The recoil ejection of Pd from the surface of clean Pd(110) surface (outermost palladium atom, bonded to 7 Pd neighbors in the surface, launched outward along the normal with 5.061 eV, 0.86 nm² surface cell at 0 K, one trajectory) was studied in r2SCAN molecular dynamics, where its elevation of Pd relative to its starting height at an elapsed time of 196.98 fs equals 3.55 Å and its elevation of Pd relative to its starting height at an elapsed time of 250.98 fs equals 4.03 Å.